Computed values

Compound, Case, Theory, Remark, Result
amorphous In-Ga-Zn-O (In:Ga:Zn = 1:4:1), "Ga atom (bonded to 4 O; 2.75 Å from the defect) at interstitial H (charge -1; as a hydroxyl; nearest metals Ga at 2.4 Å, In at 2.4 Å, Ga at 2.6 Å, Ga at 2.7 Å and Ga at 3.3 Å)", LAK on r2SCAN geometries, "such values missed their lab check; a learned potential made the glass; metals trap two of the electrons, and in HSE06 such forms are almost never as stable as charge +1; includes a lasting rearrangement of the glass", gallium-71 quadrupolar coupling C_Q -16.5 MHz
"a-InGaZnO4 (low density, 5.24 g/cc)", "Ga atom (bonded to 4 O at 1.80 to 1.96 Å), defect-free, melt-quenched sample 6", r2SCAN with semicore states, such values missed their lab check; a learned potential made the glass, gallium-71 quadrupolar coupling C_Q -26.8 MHz
amorphous In-Ga-Zn oxide (In:Ga:Zn = 4:2:3), "Ga atom (bonded to 4 O; 3.78 Å from the defect) (the higher in coupling of 2 such) at an O vacancy (charge 0; the missing O was bonded to 2 In and 1 Ga; nearest metals Ga at 1.4 Å, In at 1.8 Å, In at 2.3 Å, Zn at 2.7 Å and Zn at 3.4 Å)", LAK on r2SCAN geometries, such values missed their lab check; a learned potential made the glass, gallium-71 quadrupolar coupling C_Q 17.8 MHz
amorphous In-Ga-Zn-O (In:Ga:Zn = 1:3:2), "Ga atom (bonded to 5 O; 3.09 Å from the defect) at an O vacancy (charge 0; the missing O was bonded to 1 In, 1 Ga and 1 Zn; nearest metals Ga at 1.4 Å, Zn at 1.6 Å, In at 2.4 Å, Ga at 3.1 Å and In at 3.4 Å)", HSE06 on r2SCAN geometries, such values missed their lab check; a learned potential made the glass, gallium-71 quadrupolar coupling C_Q -12.8 MHz
amorphous oxide of Ga and Zn in the atomic ratio 5:1, "Ga atom (bonded to 4 O; 3.96 Å from the defect) at interstitial H (charge +1; as a hydroxyl; nearest metals Ga at 2.5 Å, Zn at 2.6 Å, Ga at 2.8 Å, Ga at 3.4 Å and Zn at 3.5 Å)", HSE06 on r2SCAN geometries, such values missed their lab check; a learned potential made the glass; includes a lasting rearrangement of the glass, gallium-71 quadrupolar coupling C_Q 21.1 MHz
amorphous Ga-Zn oxide (Ga:Zn = 2:1), "Ga atom (bonded to 5 O; to 4 O without the defect; 2.91 Å from the defect) at interstitial H (charge -1; as a hydroxyl; nearest metals Ga at 2.4 Å, Zn at 2.4 Å, Ga at 2.7 Å, Ga at 2.9 Å and Ga at 2.9 Å)", r2SCAN, "such values missed their lab check; a learned potential made the glass; metals trap two of the electrons, and in HSE06 such forms are almost never as stable as charge +1; includes a lasting rearrangement of the glass", gallium-71 quadrupolar coupling C_Q 16.0 MHz; quadrupolar asymmetry parameter η_Q 0.57
amorphous oxide of In and Ga in the atomic ratio 1:2, "Ga atom (bonded to 4 O at 1.81 to 1.89 Å) (the 3rd highest in coupling of 3 such), defect-free, melt-quenched sample 2", LAK on r2SCAN geometries, such values missed their lab check; a learned potential made the glass, gallium-71 quadrupolar coupling C_Q -22.7 MHz
amorphous In-Ga-Zn oxide (In:Ga:Zn = 2:2:1), "Ga atom (bonded to 5 O; to 4 O without the defect; 2.58 Å from the defect) at interstitial H (charge -1; as a hydroxyl; nearest metals Ga at 2.4 Å, Zn at 2.4 Å, Ga at 2.6 Å, In at 2.8 Å and Zn at 2.9 Å)", LAK on r2SCAN geometries, "such values missed their lab check; a learned potential made the glass; it may ionize in a larger cell; metals trap two of the electrons, and in HSE06 such forms are almost never as stable as charge +1", gallium-71 quadrupolar coupling C_Q -20.3 MHz
amorphous-phase Ga2O3, "Ga atom (bonded to 5 O; 3.80 Å from the defect) at an O vacancy holding one H (charge -1; as H on metal; the missing O was bonded to 3 Ga; nearest metals Ga at 1.5 Å, Ga at 1.7 Å, Ga at 2.2 Å, Ga at 2.9 Å and Ga at 3.4 Å)", r2SCAN, "such values missed their lab check; a learned potential made the glass; metals trap two of the electrons, and in HSE06 such forms are almost never as stable as charge +1; includes a lasting rearrangement of the glass", gallium-71 quadrupolar coupling C_Q 17.0 MHz; quadrupolar asymmetry parameter η_Q 0.57
amorphous In-Ga-Zn-O (In:Ga:Zn = 2:3:1), "Ga atom (bonded to 4 O at 1.79 to 1.90 Å), defect-free, melt-quenched sample 2", r2SCAN with semicore states, such values missed their lab check; a learned potential made the glass, gallium-71 quadrupolar coupling C_Q 25.2 MHz
amorphous In-Ga-Zn oxide (In:Ga:Zn = 3:1:1), "Ga atom (bonded to 4 O; 3.49 Å from the defect) at interstitial H (charge -1; as a hydroxyl; nearest metals Ga at 2.5 Å, In at 2.7 Å, In at 3.0 Å, In at 3.0 Å and In at 3.3 Å)", LAK on r2SCAN geometries, "such values missed their lab check; a learned potential made the glass; it may ionize in a larger cell; metals trap two of the electrons, and in HSE06 such forms are almost never as stable as charge +1; includes a lasting rearrangement of the glass", gallium-71 quadrupolar coupling C_Q 12.5 MHz
amorphous In-Ga-Zn-O (In:Ga:Zn = 2:1:1), "Ga atom (bonded to 6 O; 3.95 Å from the defect) at an O vacancy holding two H (charge 0; as two H on metals; the missing O was bonded to 1 In, 1 Ga and 2 Zn; nearest metals In at 1.9 Å, Ga at 2.0 Å, Zn at 2.1 Å, Zn at 2.2 Å and Zn at 3.6 Å)", r2SCAN, such values missed their lab check; a learned potential made the glass, gallium-71 quadrupolar coupling C_Q -15.3 MHz; quadrupolar asymmetry parameter η_Q 0.65
amorphous In-Ga-Zn oxide (In:Ga:Zn = 3:2:1), "Ga atom (bonded to 4 O; 3.83 Å from the defect) at an O vacancy holding two H (charge 0; as two H on metals; the missing O was bonded to 2 In and 1 Zn; nearest metals In at 2.0 Å, Zn at 2.3 Å, In at 2.4 Å, Ga at 2.8 Å and Ga at 3.4 Å)", r2SCAN, such values missed their lab check; a learned potential made the glass, gallium-71 quadrupolar coupling C_Q 28.3 MHz; quadrupolar asymmetry parameter η_Q 0.30
amorphous In-Ga-Zn-O (In:Ga:Zn = 1:2:1), "Ga atom (bonded to 4 O at 1.85 to 1.87 Å), defect-free, melt-quenched sample 4", r2SCAN, such values missed their lab check; a learned potential made the glass, gallium-71 quadrupolar coupling C_Q 8.0 MHz; quadrupolar asymmetry parameter η_Q 0.46
amorphous oxide of In and Ga in the atomic ratio 1:1, "Ga atom (bonded to 4 O; 2.72 Å from the defect) at an O vacancy holding one H (charge +1; as H on metal; the missing O was bonded to 1 In and 2 Ga; nearest metals Ga at 1.8 Å, In at 2.0 Å, Ga at 2.7 Å, Ga at 3.0 Å and In at 3.2 Å)", LAK on r2SCAN geometries, such values missed their lab check; a learned potential made the glass, gallium-71 quadrupolar coupling C_Q -26.0 MHz
amorphous In-Ga-Zn-O (In:Ga:Zn = 2:1:2), "Ga atom (bonded to 4 O at 1.82 to 1.93 Å), defect-free, melt-quenched sample 2", HSE06 on r2SCAN geometries, such values missed their lab check; a learned potential made the glass, gallium-71 quadrupolar coupling C_Q 20.5 MHz